Simulation summary

PBEsol predicts that a 2D form of In2TeSe (remark: doubtful) has an electron affinity (EA) of 4.2 eV.